Computed values

compound, system, functional, remark, result
amorphous indium silicon zinc oxide (In:Si:Zn = 3:1:2 in atomic ratio) with interstitial hydrogen, 145-atom sample no. 4, DD-PBE0 + transition-state theory with r2SCAN prefactors, "a learned potential made the glass; the activation energy is too high, to judge by measurements on In-Ga-Zn oxides", "log10 of the defect diffusivity in cm²/s, charge +1, 100 °C -16.5; log10 of the defect diffusivity in cm²/s, charge +1, 200 °C -13.3; log10 of the defect diffusivity in cm²/s, charge +1, 300 °C -11.3; log10 of the defect diffusivity in cm²/s, charge +1, 400 °C -9.9"
a-Ga2O3:H_i, 180-atom sample no. 5, HSE06 (relaxed in HSE06) + transition-state theory with r2SCAN prefactors, "a learned potential made the glass; the activation energy is too high, to judge by measurements", "log10 D_eff [cm²/s] (T = 100 °C, E_F = CBM, trapping at q = -1) -24.4; log10 D_eff [cm²/s] (T = 200 °C, E_F = CBM, trapping at q = -1) -19.4; log10 D_eff [cm²/s] (T = 300 °C, E_F = CBM, trapping at q = -1) -16.1; log10 D_eff [cm²/s] (T = 400 °C, E_F = CBM, trapping at q = -1) -13.8"
oxygen vacancy point defect in non-crystalline InGaZnO4, 168-atom sample no. 7, HISS + transition-state theory with r2SCAN prefactors, a learned potential made the glass; not checked against measurements; corrected for the glass's own relaxation, "log10 D_eff [cm²/s] (T = 100 °C, E_F = CBM, trapping at q = 0) -25.8; log10 D_eff [cm²/s] (T = 200 °C, E_F = CBM, trapping at q = 0) -20.4"
interstitial H in amorphous In-Ga-Sn-Zn oxide (In:Ga:Sn:Zn = 2:1:1:2), 145-atom sample no. 3, HSE06 (relaxed in HSE06) + transition-state theory with r2SCAN prefactors, "a learned potential made the glass; the activation energy is too high, to judge by measurements on In-Ga-Zn oxides", "log10 of the defect diffusivity in cm²/s, charge +1, 100 °C -15.0; log10 of the defect diffusivity in cm²/s, charge +1, 200 °C -12.1; log10 of the defect diffusivity in cm²/s, charge +1, 300 °C -10.3; log10 of the defect diffusivity in cm²/s, charge +1, 400 °C -9.0"
H interstitial in amorphous In-Ga-O (In:Ga = 1:5), 180-atom sample no. 2, HISS + transition-state theory with r2SCAN prefactors, "a learned potential made the glass; the activation energy is too high, to judge by measurements", "log10 D_eff [cm²/s] (T = 100 °C, E_F = CBM, trapping at q = -1) -22.9; log10 D_eff [cm²/s] (T = 200 °C, E_F = CBM, trapping at q = -1) -18.5; log10 D_eff [cm²/s] (T = 300 °C, E_F = CBM, trapping at q = -1) -15.6; log10 D_eff [cm²/s] (T = 400 °C, E_F = CBM, trapping at q = -1) -13.5"
interstitial H in amorphous In-Hf oxide (In:Hf = 5:1), 155-atom sample no. 3, HISS + transition-state theory with r2SCAN prefactors, "a learned potential made the glass; the activation energy is too high, to judge by measurements on In-Ga-Zn oxides", "log10 of the defect diffusivity in cm²/s, charge +1, 100 °C -18.0; log10 of the defect diffusivity in cm²/s, charge +1, 200 °C -14.5; log10 of the defect diffusivity in cm²/s, charge +1, 300 °C -12.2; log10 of the defect diffusivity in cm²/s, charge +1, 400 °C -10.5"
amorphous indium tungsten zinc oxide (In:W:Zn = 3:1:2 in atomic ratio) with interstitial hydrogen, 155-atom sample no. 4, r2SCAN + transition-state theory, "a learned potential made the glass; the activation energy is too high, to judge by measurements on In-Ga-Zn oxides", "log10 D_eff [cm²/s] (T = 100 °C, E_F = CBM, trapping at q = -1) -22.2; log10 D_eff [cm²/s] (T = 200 °C, E_F = CBM, trapping at q = -1) -18.0; log10 D_eff [cm²/s] (T = 300 °C, E_F = CBM, trapping at q = -1) -15.2; log10 D_eff [cm²/s] (T = 400 °C, E_F = CBM, trapping at q = -1) -13.3"
interstitial H in amorphous Sn-Zn oxide (Sn:Zn = 1:1), mean over samples, r2SCAN + transition-state theory, "a learned potential made the glass; the activation energy is too high, to judge by measurements on In-Ga-Zn oxides", "log10 D_eff [cm²/s] (T = 100 °C, E_F = CBM, trapping at q = -1) -17.0; log10 D_eff [cm²/s] (T = 200 °C, E_F = CBM, trapping at q = -1) -13.8; log10 D_eff [cm²/s] (T = 300 °C, E_F = CBM, trapping at q = -1) -11.7; log10 D_eff [cm²/s] (T = 400 °C, E_F = CBM, trapping at q = -1) -10.3"
amorphous indium gallium zinc oxide (In:Ga:Zn = 3:1:1 in atomic ratio) with interstitial hydrogen, 168-atom sample no. 7, HSE06 + transition-state theory with r2SCAN prefactors, "a learned potential made the glass; the activation energy is too high, to judge by measurements", "log10 of the defect diffusivity in cm²/s, charge +1, 200 °C -13.9"